When the N_O defect in rutile GeO₂ (net charge -1 e) is calculated with r2SCAN meta-GGA, the off-center displacement of N is 0.00 Å.
When a pseudomorphic V overlayer on Ir(111) is calculated with GGA-PBEsol (remark: the same calculation in r2SCAN+rVV10 missed its lab check on wetting), the layer 1 addition energy per atom, relative to the equilibrium bulk metal (negative: wets) is -0.21 eV, the per-atom energy of added monolayer 2 with the unstrained bulk metal as zero is -0.13 eV, the per-atom energy of added monolayer 3 with the unstrained bulk metal as zero is 0.09 eV, the change in surface energy on adding the first monolayer, relative to the bulk metal is -0.53 J m⁻² and the energy per atom to bury the first monolayer beneath the top substrate layer is -1.14 eV.
We ran HSE06 on r2SCAN geometries on an O atom (neighbours Ga at 1.89 Å (which has 4 O), In at 2.05 Å (4 O), In at 2.10 Å (5 O); 2.53 Å from the defect) at an O vacancy (charge +2; the missing O was bonded to 3 In and 1 Ga; nearest metals In at 2.2 Å, Ga at 2.3 Å, In at 2.5 Å, In at 2.6 Å and Ga at 3.8 Å) in amorphous In-Ga oxide (In:Ga = 1:1) (remark: such values missed their lab check; a learned potential made the glass) and found that its C_Q (e²qQ/h) of ¹⁷O is 6.34 MHz and its electric-field-gradient (EFG) asymmetry η is 0.47.
We ran r2SCAN+rVV10 on the reaction Ru(tmm)(CO)3 → C7H5O3Ru* + H* (by C-H scission; Ru(tmm)(CO)3 = tricarbonyl(trimethylenemethane)ruthenium) at a full inhibitor layer of 3-hexyne (bound by hexyne → C6H9* + ½ H2; 3.2 per nm²) on bare (0001) face of ruthenium (lateral cell area: 1.57 nm²) (remark: the inhibitors move aside, over an unknown barrier) and found that its C–H distance between the reacting atoms in the transition state is 1.68 Å, its H–Ru distance between the reacting atoms in the transition state is 3.60 Å and its C–Ru distance between the reacting atoms in the transition state is 3.41 Å.
When Sb_3 cluster supported on a WSe₂ monolayer (most stable flat-lying geometry) is calculated with r2SCAN+rVV10, the minimum Sb-Sb interatomic distance in the cluster is 2.71 Å, the shortest interatomic distance to Se in the surface is 3.59 Å, the qB(cluster) is 0.09 e, the ms of the cluster (Hirshfeld, net) is 0.8 Bohr magnetons and the adhesion energy relative to the free cluster frozen in its supported geometry (positive = bound) is 0.61 eV.
We ran r2SCAN meta-GGA on Al migration by the interstitial mechanism in wurtzite GaN (space group P63mc) (path: the lowest for long-range travel within one plane, charge +1) (remark: a rival form or path lies close; not checked against measurements) and found that its minimum eigenvalue of ΔPij = Pij(saddle) − ⟨Pij(ground state)⟩, averaged over orientations, P being the elastic dipole tensor (positive for expansion) is -7.4 eV, its ΔP2 (ΔP1 ≤ ΔP2 ≤ ΔP3), principal values of the saddle-point elastic dipole minus the orientation-averaged ground-state dipole, positive = expansive is 0.3 eV and its largest eigenvalue of ΔPij = Pij(saddle) − ⟨Pij(ground state)⟩ averaged over orientations (positive for lattice expansion) is 9.0 eV.
When GaMe3 adsorbed on Si(110), with one H on each top Si atom (molecular adsorbate, areal density 0.80 nm⁻²) is calculated with r2SCAN+rVV10, the Bader net charge on the adsorbed molecule or its fragments is -0.03 e and the vacuum level shift upon adsorption is 0.12 eV.
We ran scalar-relativistic ωB97M-V on an isolated neutral Na–Sb atom pair (zero of energy at infinitely separated atoms, lowest electronic state obtained) (remark: not checked against measurements) and found that its interaction potential at an internuclear distance of 1.1 Å is 62.84 eV, its interaction potential at an internuclear distance of 1.2 Å is 41.24 eV, its interaction potential at an internuclear distance of 1.3 Å is 27.79 eV, its interaction potential at an internuclear distance of 1.4 Å is 19.20 eV, its interaction potential at an internuclear distance of 1.5 Å is 13.55 eV and its interaction potential at an internuclear distance of 1.6 Å is 9.725 eV.
We ran CCSD(T)//ωB97X-D3(BJ) on the gas-phase dissociative ionization e⁻ + SiH3(iBu) → SiH2(iBu)⁺ + H + 2 e⁻ (remark: not checked against measurements) and found that its thermochemical threshold Eth(0 K) is 10.70 eV.
When the reaction AlH(CH3)* → AlH* + CH3* on Al/Rh-terminated RhAl(110) is calculated with RPBE//rev-vdW-DF2 (remark: this method puts whole depositions too far uphill; a bond is so stretched that an adsorbate may be little more than its pieces), the ΔrE for separately adsorbed species is 1.11 eV.
We ran LAK on r2SCAN geometries on a Ga atom (bonded to 4 O; 3.78 Å from the defect) at an O vacancy holding one H (charge -1; as H on metal; the missing O was bonded to 3 Ga; nearest metals Ga at 1.9 Å, Ga at 1.9 Å, Ga at 2.3 Å, Zn at 3.2 Å and Ga at 3.3 Å) in amorphous Ga-Zn oxide (Ga:Zn = 2:1) (remark: such values missed their lab check; a learned potential made the glass; metals trap two of the electrons, and in HSE06 such forms are almost never as stable as charge +1) and found that its ⁷¹Ga C_Q is -14.6 MHz.
When the P_C defect in 4H-CSi (4H polytype, charge +1, on the C site with 4 Si at 1.89 Å, atom: C with 4 Si at 1.86 to 1.90 Å, 3.2 Å from the defect) is calculated with r2SCAN meta-GGA, the ground-state Bader charge of C is -2.72 e and the defect-induced change in the Bader charge on carbon is 0.01 e.
We ran harmonic transition-state theory on RPBE//rev-vdW-DF2 on the H-transfer step from adsorbed HCO to the Rh(211) surface, HCO* → CO* + H* and found that its log10 of the rate constant of the forward reaction in s⁻¹ at 200 °C is 13.0, its log10 of the rate constant of the forward reaction in s⁻¹ at 300 °C is 13.1, its log10 of the rate constant of the forward reaction in s⁻¹ at 400 °C is 13.1 and its log10 of the reverse rate constant in s⁻¹ at 300 °C, per site at unit coverages is -0.7.
When an In atom (with a share of the trapped electrons; neighbours O at 2.15, 2.16, 2.16, 2.27 and 2.52 Å; nearest metal In at 3.09 Å; 1.73 Å from the defect) at an O vacancy (charge 0; the missing O was bonded to 3 In and 1 Zn; nearest metals In at 1.7 Å, In at 2.1 Å, Zn at 2.4 Å, In at 2.7 Å and Zn at 3.1 Å) in amorphous oxide with a metal composition of In:Ga:Zn = 4:2:3 is calculated with r2SCAN meta-GGA (remark: a learned potential made the glass; it may ionize in a larger cell), the change in atomic-sphere s occupancy Δns (same atom, with the defect minus without) is 0.09.
When the step in which adsorbed CH₂CHC and adsorbed O react to give adsorbed CHCHC and adsorbed OH on Co(0001) is calculated with harmonic transition-state theory on RPBE//rev-vdW-DF2, the log10 of the forward rate constant in site⁻¹ s⁻¹ at 200 °C and unit coverages is 1.4, the log10 of the forward rate constant in site⁻¹ s⁻¹ at 300 °C and unit coverages is 3.5, the log10 of the forward rate constant in site⁻¹ s⁻¹ at 400 °C and unit coverages is 5.0 and the log10 of the reverse rate constant in s⁻¹ at 300 °C, per site at unit coverages is 5.5.
We ran GGA-PBEsol on the C_O-v_O complex in α-Al₂O₃ (in the lowest-lying minimum on its diffusion path) (remark: a rival form or path lies close; not checked against measurements) and found that its V_rel (q = 0) is 7.9 Å³.
When the reaction N-H* + HfCp(NMe2)3 → N-Hf(C5H5)(NMe2)2* + HNMe2 (HfCp(NMe2)3 = (cyclopentadienyl)tris(dimethylamido)hafnium) at a full inhibitor layer of butanal (bound by butanal → C4H8O*; 0.9 per nm²) on amorphous Si3N4 with 4.3 NH2 and 4.3 NH per nm² (1.16 nm² cell, gas at 10 Pa) is calculated with transition-state theory on optB88-vdW//r2SCAN+rVV10 (remark: not checked against measurements; its edge-sharing tetrahedra may be unusually reactive; one patch of a glass that a learned potential made; the slab has a lower form; with estimated vibrations), the Arrhenius Ea of the reaction from the adsorbed state at 250 °C is 0.71 eV, the log10 of the rate constant from the adsorbed state in s⁻¹ at 250 °C is 4.2, the log10 of the reverse rate constant in s⁻¹ at 250 °C is 9.8 and the decadic logarithm of the reaction probability per incident molecule at 250 °C is -2.7.
We ran r2SCAN + transition-state theory with a kT/h prefactor on an O vacancy near the interface of HfO2 on Si(001) (0.3 Å into the amorphous HfO2 from interface 1, the upper (001) face of Si against HfO2, total charge +1, reaction: H in the O vacancy → the vacancy + H on a nearby anion) (remark: one path at one site in one model; not checked against measurements) and found that its log₁₀ of the forward reaction rate (s⁻¹) including zero-point energy at 125 °C is -10.8, its log₁₀ of the forward reaction rate (s⁻¹) including zero-point energy at 400 °C is -0.9, its common logarithm of the zero-point-corrected back-reaction rate in s⁻¹ at 125 °C is -10.4 and its common logarithm of the zero-point-corrected back-reaction rate in s⁻¹ at 400 °C is -0.6.
We ran r2SCAN-D4//ωB97X-D3(BJ) on the V(SH)₃⁺ + SH + 2e⁻ channel in electron ionization of gas-phase V(SH)₄ (remark: not checked against measurements) and found that its thermochemical threshold Eth(0 K) is 10.82 eV.
We ran r2SCAN+rVV10//rev-vdW-DF2 on the reaction CH₃CH(a) → CH₂CH(a) + H(a) on Al-terminated γ-TiAl(110) (remark: not checked against measurements; the slab's lower magnetic state isn't used) and found that its ΔrE for separately adsorbed species is 0.07 eV.
When gaseous BMeI (name: iodo(methyl)boron) is calculated with r2SCAN-D4//ωB97X-D3(BJ) (remark: not checked against measurements), the vertical ionization energy is 7.78 eV, the VEA is 0.35 eV, the EA_ad is 0.77 eV and the vertical detachment energy of the anion is 1.51 eV.
When an O atom (bonded to 2 In, 1 Ga and 1 Zn; 3.84 Å from the defect) at an O vacancy (charge +2; the missing O was bonded to 4 In; nearest metals In at 2.1 Å, In at 2.5 Å, In at 2.6 Å, In at 2.7 Å and Zn at 3.6 Å) in amorphous oxide with a metal composition of In:Ga:Zn = 2:1:1 is calculated with HSE06 on r2SCAN geometries (remark: such values missed their lab check; a learned potential made the glass), the C_Q (e²qQ/h) of ¹⁷O is 2.67 MHz.
We ran r2SCAN meta-GGA on an unsupported nanowire of diameter 1.18 nm with its axis along [0001], made of MoP (space group P6̄m2, #187) (modeled as a periodic Mo₁₂P₁₂ cell of 24 atoms) (remark: another spin state competes) and found that its g(EF), electronic density of states per atom at the Fermi level is 0.539 states/(eV atom).
We ran r2SCAN+rVV10 on a vacuum-separated ZrO₂ (101) slab containing 3 cation planes and constructed from the tetragonal structure (space group P42/nmc) (indexing cell: 3.6 × 3.6 × 5.2 Å, in-plane lattice: relaxed, reference area: as cut, surfaces: bare) (remark: not checked against measurements) and found that its E(parent bulk) − E(monoclinic P21/c bulk) is 60.9 meV per cation.